Q: What does PBEsol give for NbS (Pnma) (on the lattice of VS)?
A: The mean distance to the nearest neighbour is 2.348 Å and the mean distance from the Nb site to its 6 nearest neighbours is 2.382 Å.

Q: What does r²SCAN+D3(BJ) give for As1 F8 Mg1 O2 V1 (Cm) (same cell size and shape as MgNbVO2F8)?
A: The mean distance to the nearest neighbour is 1.747 Å.